Computed values

BaSrTiSnO₆ (P4mm, no. 99), superlattice with a 1 + 1 repeat by PBEsol (remark: doubtful) → CBM effective mass 0.65 mₑ